DFT results

We ran r²SCAN on LiGaAs2O7 (C2) and found that its ΔHf is -1.68 eV atom⁻¹.
When enargite-type copper selenophosphate is calculated with r2SCAN+rVV10, the ΔHf is -0.20 eV atom⁻¹.